DFT results

Sc2TiBiO6 (space group R3) by PBE → largest spin moment on one atom 0.333 μB